Simulation summary

PBEsol run on GaAlN2 (R3m, #160), (11-20)-oriented surface, 9.4 Å thick finished: ionization energy = 5.74 eV
PBE run on Ga2AlAs3 (Imm2, #44), (010)-oriented surface, 18.1 Å thick finished: ionization energy = 5.06 eV
HSE06@PBE run on SnGeSSe (R3m, #160), (11-20)-oriented surface, 6.0 Å thick finished: ionization energy = 5.25 eV
PBE run on CsMgCl3, (11-20) film, about 7 Å thick (on the ordered crystal's own axes), with I for the outermost Cl finished: ionization energy = 5.96 eV
PBE run on RuGeS (Pmn2_1, #31), (100)-oriented surface, 7.4 Å thick finished: ionization energy = 4.53 eV
HSE06+D3(BJ) run on InGaPSb (R3m, #160), (11-20)-oriented surface, 4.2 Å thick finished: ionization energy = 5.49 eV
HSE06 run on GeSSe (P3m1, #156), nanosheet, 1-layer-thick film (remark: doubtful) finished: ionization energy = 6.42 eV
HSE06@PBE run on gamma-InSe (R3m), sheet, 3 layers finished: ionization energy = 5.81 eV